PdCuIn (P3m1, #156) / PBE / heat of formation: -0.26 eV per atom
Ni3C (Pnma), +1.2% uniaxial strain along [001] / PET-MAD-S 1.6 (machine-learned potential) / elastic strain energy: 0.917 meV atom⁻¹ / axial stress under uniaxial loading (tensile positive): 2.679 GPa
ordered As$_2$Se$_{0.5}$S$_{0.5}$ (P3m1, #156) / LDA / atomic volume: 20.0 Å³/atom
O3-NaScO$_2$, (0001)-plane biaxial strain: -1.5% / PBE / calculated band gap: 4.00 eV
HfC (P6$_3$/mmc, #194) / r2SCAN (remark: doubtful: it includes the strain energy of another functional's geometry) / heat of formation: -0.87 eV per atom [measured: HfC (NaCl-type, Fm-3m): formation enthalpy -208 kJ/mol]
Ba$_2$MnV$_2$O$_9$ (P2$_1$, #4) / PBE+U / a: 8.727 Å / b-axis lattice constant: 5.845 Å / unit cell dimension c: 9.453 Å / conventional unit-cell parameter β: 115.6 deg
Na$_2$SnCl$_6$ (P4/mnc, #128) / PBE / atomic volume: 29.2 Å³/atom
Zn5SSe3Te (Imm2), +3% biaxial strain in the (001) plane, other dimensions held / PET-OMAD-S (machine-learned potential) / elastic strain energy: 16.11 meV atom⁻¹ / mean in-plane stress σ$_∥$ (positive = tensile): 3.555 GPa